{"formula": "As2Se3 glass", "case": "reaction Se-Se + H2 → Se-H + H-Se of one molecule with one Se-Se bond, at one 2.37 Å bond picked for a low transition state, with the attacked Se bonded to 1 Se and 1 As, and the leaving Se to 1 Se and 1 As at an angle of 86° to the bond, in the product", "xc": "r2SCAN+rVV10", "remark": "a learned potential made the glass", "partial charge of the attacked selenium from Bader analysis [e]": -0.13, "net atomic charge of the leaving Se from Bader analysis [e]": -0.10, "net Bader charge on the reacting molecule's attacking H [e]": -0.03, "Bader charge on the transferred H atom [e]": -0.03}